{"formula": "monoclinic Cu2Cd4S5O", "sg": "#12", "case": "under 5 GPa", "xc": "DFT-PBEsol", "density of states within about 0.4 eV of the Fermi energy [states/eV per atom]": 0.262}
{"formula": "VMo3S7Se", "sg": "Cm", "xc": "DFT (LDA)", "density of states within about 0.4 eV of the Fermi energy [states/eV per atom]": 0.310}
{"formula": "CaCdCu4O6", "sg": "Pmm2", "case": "-0.5% biaxial strain in the (001) plane", "xc": "DFT-PBEsol", "density of states within about 0.4 eV of the Fermi energy [states/eV per atom]": 0.288, "energy difference ΔE with respect to the unstrained lattice [meV/atom]": 0.295, "mean biaxial stress (tension positive) [GPa]": -0.750}
{"formula": "NbIrSi", "sg": "Pnma", "xc": "r²SCAN+SOC", "density of states within about 0.4 eV of the Fermi energy [states/eV per atom]": 0.343}
{"formula": "monoclinic PtMo2NbTe8", "sg": "#10", "xc": "rev-vdW-DF2+SOC", "density of states within about 0.4 eV of the Fermi energy [states/eV per atom]": 0.716}
{"formula": "orthorhombic AuZrSb", "sg": "#62", "xc": "MS-B86bl", "density of states within about 0.4 eV of the Fermi energy [states/eV per atom]": 0.425}
{"formula": "rhombohedral Nb5TaC6", "sg": "#155", "case": "(0001)-plane biaxial strain: -1.5%", "xc": "DFT (LDA)", "density of states within about 0.4 eV of the Fermi energy [states/eV per atom]": 0.418}
{"formula": "orthorhombic FeNa2H4", "sg": "#69", "case": "FM configuration", "xc": "DFT-PBEsol", "density of states within about 0.4 eV of the Fermi energy [states/eV per atom]": 0.393, "spin polarisation of the electronic states near the Fermi level [%]": -69.56, "highest spin magnetic moment among all atomic sites [μ_B]": 0.844}
{"formula": "monoclinic Hg3Sn3Se2Te4", "sg": "#12", "case": "ordering with C2/m symmetry, 50% of pairs unlike", "xc": "DFT-PBEsol", "density of states within about 0.4 eV of the Fermi energy [states/eV per atom]": 0.397, "energy difference ΔE with respect to the Cm ordered configuration [meV/atom]": -1.235}
{"formula": "tetragonal BiFeO4", "sg": "#88", "case": "under 6 GPa", "xc": "DFT-HSE06", "density of states within about 0.4 eV of the Fermi energy [states/eV per atom]": 0.096, "spin polarisation of the electronic states near the Fermi level [%]": -39.30}
{"formula": "Si8Ge3C3Sn2", "sg": "Pm", "case": "at 4.5 GPa", "xc": "r²SCAN+rVV10", "density of states within about 0.4 eV of the Fermi energy [states/eV per atom]": 0.101}
{"formula": "orthorhombic Al3Pt5", "sg": "#55", "xc": "DFT (LDA)", "density of states within about 0.4 eV of the Fermi energy [states/eV per atom]": 0.290}
{"formula": "orthorhombic V6ZrHfGe4", "sg": "#38", "case": "lattice fixed to that of HfZrTi6Ge4", "xc": "MS-B86bl", "density of states within about 0.4 eV of the Fermi energy [states/eV per atom]": 0.584}
{"formula": "Sc6SnGeO4", "sg": "C2/m", "xc": "HSEsol", "density of states within about 0.4 eV of the Fermi energy [states/eV per atom]": 0.361}
{"formula": "hexagonal ReTe2 (rhenium ditelluride)", "sg": "#187", "xc": "DFT-PBEsol", "density of states within about 0.4 eV of the Fermi energy [states/eV per atom]": 0.779}
{"formula": "MoNbS4", "sg": "Amm2", "xc": "DFT (LDA)", "density of states within about 0.4 eV of the Fermi energy [states/eV per atom]": 0.382}